First-principles data

[PBEsol on r2SCAN+rVV10 geometries] Pca2_1 ZrO2 (101) slab in vacuum (8 cation layers), polar axis along c, 1 × (O → 2 Cl) per face per 37 Å² cell, face polarity as cut (remark: not checked against measurements; the film left that phase as it relaxed, and what it became depends on the search): excess energy normalised to surface area, averaged over both sides, taking the crystal and free HCl and H2O at 0 K as zero = 0.498 J m-2, energy above the monoclinic bulk (space group P21/c), with HCl and H2O referenced to the free molecules at 0 K = 196.4 meV per cation, E(products) − E(reactants) per O replaced by 2 Cl when the clean slab reacts with HCl and liberates H2O = -2.975 eV, E_vac(P+ face) − E_vac(P− face) = 0.01 eV
[r2SCAN on r2SCAN+rVV10 geometries] T-phase (P42/nmc) Hf0.5Zr0.5O2 (100) film with 8 layers of metal ions and vacuum on both sides, hkl relative to a 3.6 Å × 3.6 Å × 5.2 Å cell, alternating Hf and Zr cation planes, unpassivated (remark: not checked against measurements; the film left that phase as it relaxed, and what it became depends on the search): slab energy in excess of the bulk crystal divided by the total area of both surfaces = 1.322 J m-2, total energy relative to the bulk m-phase (P21/c) = 496.2 meV per cation, absolute vacuum-level difference between the two surfaces = 0.00 eV
[r2SCAN on r2SCAN+rVV10 geometries] a free-standing (011) film of 8 cation layers cut from polar orthorhombic (Pca21) HfO2, polar axis c, with 3 × (O replaced by 2 F) on each face per 37 Å² cell (remark: not checked against measurements; includes the effect of the field from its faces' net charge): excess energy normalised to surface area, averaged over both sides, taking the crystal and free HF and H2O at 0 K as zero = -0.791 J m-2, energy above the monoclinic bulk (space group P21/c), with HF and H2O referenced to the free molecules at 0 K = -167.6 meV per cation